fluorinated monoclinic HfO2(-111), with 18.3 F per nm², ligand transfer F* + CH3COOH → CH3COO* + HF, which hands CH3COO to a top Hf atom (originally bonded to 5 F and 3 O), 1.31 nm² cell
functional: r2SCAN+rVV10
remark: the starting site has a lower form; the surface is metastable, as it has a lower form
zero-point energy contribution to the adsorption energy prior to reaction: 0.07 eV

atomic O adsorbed on Ru(0001) precovered with 4.9 C2H5 per nm², 1.02 nm² cell
functional: r2SCAN+rVV10//rev-vdW-DF2
remark: the same calculation in rev-vdW-DF2 missed its lab check on clean surfaces; the layer has a lower arrangement that the search missed; the search may have missed a lower arrangement of the layer
formation energy w.r.t. H₂O(g) + H₂(g): -0.78 eV
change in adsorption energy relative to the clean surface (positive = weaker binding): -0.06 eV

amorphous mixed oxide of indium, gallium and zinc in the atomic proportions 10:1:1, In atom (bonded to 6 O; 3.83 Å from the defect) at an O vacancy holding one H (charge +1; as H on metal; the missing O was bonded to 1 In, 1 Ga and 1 Zn; nearest metals Ga at 1.8 Å, Zn at 2.0 Å, In at 2.2 Å, In at 3.3 Å and In at 3.7 Å)
functional: r2SCAN meta-GGA
remark: not checked against measurements; a learned potential made the glass; the structure isn't a minimum in HSE06; without the cell's charged background, about 0.2 eV higher per unit of positive charge; with the core hole its sign may differ
In 1s binding energy shift without final-state effects, relative to the In average in the defect-free film: -0.10 eV
defect-induced initial-state shift in the In 1s binding energy of the same atom: 0.06 eV

wet-etch step in which HF₂⁻(aq) breaks the Si-Si bond of SiF₃-Si(SiH₃)₂GeH₃ (cluster model of SiGe), associative attack at 1 molar etchant, with 3 more water molecules included explicitly
functional: r2SCAN-D4/SMD//B3LYP-D4
remark: this method missed its lab check
Gibbs free energy of the product complex relative to the separated reactants at 25 °C: -136.3 kJ/mol

beta-Si₃N₄, B incorporated on the Si sublattice next to O incorporated on the N sublattice, at the N site with 3 Si neighbors (average distance 1.74 Å), spin moment 1 μB in the -1 charge state and 0 μB in the -2 charge state, with the -1 charge state in a metastable structure
functional: DD-r2SCAN
remark: one charge is never the lowest (negative U); the pair isn't bound at some charges
(-/2-) CTL above the VBM: 4.80 eV
(-/2-) CTL below the CBM: 2.15 eV

a shorted capacitor of polar (Pca21) HfO2 (001) between C-ended TiC(111) electrodes, 8 cation planes thick, rock-salt TiC strained to fit the film, single domain, polarization counted from cubic fluorite
functional: r2SCAN+rVV10
remark: not checked against measurements
lower principal epitaxial strain of the electrode on the film (tensile positive): -1.5 %
maximum in-plane principal strain applied to the electrode to match the film (positive for tension): -1.3 %

Zn₂SnO₄ (P₄₁₂₂) with 6.25% Sb substitution for Zn (1.5×10²¹ cm⁻³), neutral periodic dopants (4 O neighbours), undoped r2SCAN lattice, 2 site symmetry
functional: r2SCAN meta-GGA
remark: the same calculation in HSE06 missed its lab check
spin-orbit-induced relative change in m*_opt of the undoped host at equivalent rigid-band electron doping: 0.0 %

Hf(NH₃)Br₂(a) → HfBr₂(a) + NH₃(a), HfN(100), Hf/N termination
functional: rev-vdW-DF2
remark: this method puts whole depositions too far uphill
ΔEr (each adsorbed species calculated separately): -0.08 eV

amorphous Ga-Zn oxide (Ga:Zn = 5:1), Ga atom (with a share of the trapped electrons; neighbours O at 1.81, 1.98 and 2.02 Å; nearest metal Ga at 2.32 Å; 2.51 Å from the defect) at an O vacancy holding one H (charge -1; as H on metal; the missing O was bonded to 3 Ga; nearest metals Ga at 1.8 Å, Ga at 1.8 Å, Ga at 2.5 Å, Ga at 3.4 Å and Ga at 3.7 Å)
functional: HSE06 on r2SCAN geometries
remark: such values missed their lab check; a learned potential made the glass; metals trap two of the electrons
⁷¹Ga quadrupolar coupling constant C_Q: -37.9 MHz
EFG tensor asymmetry: 0.34

bare Ni(111), N atom (in H3N2; bonded to 2 H and N, and to Ni of the surface) of the adsorbed product of the step N2H4 → NHNH2* + H* (N2H4 dissociates at a bond to H), coverage 1.20 per nm²
functional: r2SCAN ΔSCF on r2SCAN+rVV10 geometries
remark: the product may have lower forms
N 1s core-level binding energy (CLBE, Fermi-level reference, aligned to one measured peak): 400.35 eV

rutile GeO2 [P42/mnm], As on Ge's site next to F on O's site, charge +1, spin 1/2, about Cs symmetry, nucleus: O with 2 Ge at 1.88 to 1.89 Å and 1 As at 1.93 Å, 1.93 Å from the atom with the most spin, mean of 2 alike
functional: r2SCAN on HSE06 geometries
remark: this charge is never the stable one; in a test radical the isotropic part was over 25% off the all-electron value
a_iso(¹⁷O): -117 MHz
¹⁷O anisotropic hfi parameter (A∥ − a)/2: -15.4 MHz

CH₃N(CH₃)CHCH₂ on Al-terminated Ni₂Al₃(101̄1)
functional: detailed balance with unit sticking on r2SCAN+rVV10//rev-vdW-DF2
remark: the same calculation in rev-vdW-DF2 missed its lab check on binding energies
lg(k_des/s⁻¹) at T = 200 °C: -5.8
lg(k_des/s⁻¹) at T = 300 °C: -1.5
lg(k_des/s⁻¹) at T = 400 °C: 1.6

isolated TiO₂(101) slab of 6 cation layers cleaved from bulk anatase (I41/amd), 2×1 cell, bare, doped with 1 N for O and 1 F for O per 39 Å² cell, dopants in the second cation layer
functional: r2SCAN+rVV10
remark: not checked against measurements; the k-mesh can miss a band edge
E_vac − E_VBM at the surface closest to the dopants: 7.10 eV
ionisation energy of the far face: 7.29 eV
electron affinity χ on the dopant side: 4.88 eV
electron affinity of the far surface: 5.07 eV
theoretical bandgap energy (counting any surface states): 2.22 eV

formation of CH₃GeH₂Si(CH₃)₂CH₃ from Si(CH₃)₄ and GeH₂ via gas-phase insertion
functional: ωB97M-V//ωB97X-D3(BJ)
ΔrH(298 K): -142.5 kJ/mol
Gibbs free energy of the products relative to the reactants at 100 °C and 1 bar: -93.1 kJ/mol
Gibbs free energy of the products relative to the reactants at 200 °C and 1 bar: -79.1 kJ/mol
Gibbs free energy of the products relative to the reactants at 300 °C and 1 bar: -65.1 kJ/mol
Gibbs free energy of the products relative to the reactants at 400 °C and 1 bar: -51.2 kJ/mol

clean Au(111) surface, band of the rock of CH3 bonded to Si (mixed with the antisymmetric Si-C stretch of CH3 bonded to Si; the 3rd highest in wavenumber of 3 such; 2 modes per cell) at the reacting site after the step SiMe3(NMe2) → SiMe3* + NMe2*, cell area 1.2 nm²
functional: GGA-PBEsol
remark: such values missed their lab check in r2SCAN+rVV10; the real surface's full reconstruction is left out; the product may have lower forms
harmonic vibrational frequency (intensity-weighted average): 651 cm-1

α-cristobalite SiO2(101) with 4.9 single silanols per nm², band of the bend of OH bonded to Si (the higher in wavenumber of 2 such; 2 modes per cell) at the reacting site after the step O-SiMe3* + Sn(NMe2)4 → O-Sn(NMe2)3* + SiMe3(NMe2) (earlier: SiMe3(NMe2) binds at O-H and loses NMe2 as HNMe2), 1.6 nm² cell
functional: r2SCAN+rVV10
remark: such values missed their lab check in r2SCAN+rVV10; the product may have lower forms
harmonic wavenumber of the lowest mode in the band: 1023 cm-1
maximum harmonic wavenumber among the band's modes: 1044 cm-1

amorphous mixed oxide of indium, gallium and zinc in the atomic proportions 1:3:6, Ga atom (bonded to 4 O; 3.75 Å from the defect) at an O vacancy (charge 0; the missing O was bonded to 1 Ga and 3 Zn; nearest metals Ga at 1.4 Å, Zn at 1.7 Å, Zn at 1.8 Å, Zn at 2.5 Å and Zn at 3.5 Å)
functional: r2SCAN meta-GGA
remark: not checked against measurements; a learned potential made the glass; with the core hole its sign may differ
Ga 1s binding energy shift without final-state effects, relative to the Ga average in the defect-free film: 0.09 eV
defect-induced initial-state shift in the Ga 1s binding energy of the same atom: 0.06 eV

oxygen vacancy near the interface between amorphous Al₂O₃ and SnO(001), 7.6 Å into the SnO from interface 2, at a site bonded to 4 Sn, Fermi level at the VBM of SnO, against O2 molecules
functional: r2SCAN+rVV10
remark: one site in one model; not checked against measurements
E^f (q = +1): 4.54 eV
E^f (q = 0): 4.31 eV

clean Cu(111) surface, surface Cu atom (bonded to 9 Cu, and to O of the adsorbate; 0.2 Å above the adsorbate-free surface's top heavy atom) beside the adsorbed product of the step AlMe2(OiPr) → AlMe(OiPr)* + Me*, surface concentration Γ = 1.14 nm⁻²
functional: RPBE ΔSCF on r2SCAN+rVV10 geometries
remark: its lab check passed, but had no case like this; the product may have lower forms
Cu 2p3/2 core-level binding energy (CLBE, Fermi-level reference, aligned to one measured peak): 932.40 eV
Cu 2p3/2 chemical shift referenced to the substrate's own Cu 2p3/2 line: -0.41 eV

c-BN, N on the B site, charge -1, spin 1/2, about Cs symmetry, nucleus: N with 1 N at 1.43 Å and 3 B at 1.54 to 1.61 Å, 2.87 Å from the atom with the most spin, mean of 2 alike
functional: r2SCAN on HSE06 geometries
remark: in a test radical the isotropic part was over 25% off the all-electron value
isotropic hyperfine parameter A_iso of ¹⁴N: 6.46 MHz
dipolar hyperfine coupling T of ¹⁴N (A∥ = A_iso + 2T): 3.14 MHz

clean Co(0001), reaction OMe* + H* → MeOH (ligand's removal by adsorbed hydrogen; following MeOH → OMe* + H*), 0.84 nm² surface cell
functional: r2SCAN+rVV10
remark: not checked against measurements
activation energy relative to the initial point of the path: 1.63 eV
Ea,rev (from adsorbed products): 0.62 eV
overall activation energy, largest rise from any state to a later one, with desorption included: 1.70 eV

gas-phase dissociative electron attachment e⁻ + MgPhCl → MgPh⁻ + Cl
functional: B2GP-PLYP-D3(BJ)//ωB97X-D3(BJ)
remark: not checked against measurements
thermochemical threshold at 0 K: 3.69 eV

Si vacancy on the Si-terminated (101) surface of ThSi₂-type LaSi₂, lowest-energy surface reconstruction found within the (1×1) cell
functional: r2SCAN meta-GGA
remark: this method missed its lab check on pure metals' adatoms; a lower path may exist; this form of the face wouldn't be stable in equilibrium
migration energy perpendicular to [010]: 1.66 eV

hydroxylated α-Al₂O₃(0001) slab carrying 15.3 bridging OH groups per square nanometre, reaction O-H* + Al2Me6 → O-Al2Me5* + CH4 (first ligand exchange), 1.37 nm² supercell
functional: r2SCAN+rVV10
remark: not checked against measurements; a bond of the adsorbed molecule has already changed; that state lies past the path's highest saddle
reactant adsorption energy (negative if bound): -1.31 eV